First-principles data

r²SCAN+rVV10 predicts that Ge-substituted Mo(110) with 25% Ge in the first atomic layer (remark: the added element's arrangement is assumed) has an E_d − E_F (outermost-layer Mo atoms) of -0.21 eV.
rev-vdW-DF2 gives bare β-Mo2N(001) an E_d − E_F (outermost-layer Mo atoms) of -0.27 eV.